Computed values

DyNiP(10-10) surface (space group P63/mmc), outermost layer 0.5 Dy (out of 2 Dy), subsurface Ni (out of NiP), P (out of NiP), 1.5 Dy (out of 2 Dy) and NiP by DFT-r2SCAN → tensile surface stress averaged over directions -0.6 N/m